We ran EAM (force field) on the (110) facet of FePdNi4 (C2/m) (6.4 Å thick layer) and found that its surface energy γ is 1.89 J m⁻².
When Pb2CN2Br2 (C2/m) is calculated with DFT-r2SCAN, the electron effective mass m* is 0.56 m₀.
When a palladium-for-ruthenium substitution in RuNi7 (Fm-3m) (sublattice concentration 1/4) is calculated with DFT-r2SCAN, the density of states within about 0.4 eV of the Fermi energy is 1.117 states/eV per atom, the degree of spin polarisation around E_F is -63.35 %, the net magnetic moment of the simulation cell (spin only) is 26.41 μB and the maximum site-projected spin moment is 1.456 μB.
We ran DFT-PBEsol on HfPd2Au6 (C2/m) (remark: without LO-TO splitting) and found that its highest phonon wavenumber at q = 0 (without LO–TO splitting) is 164 1/cm.